Calculated properties

| formula | symmetry | method | effective mass of electrons [m_e] |
|---|---|---|---|
| Sc3AlN4 | C2/m | r²SCAN | 0.31 |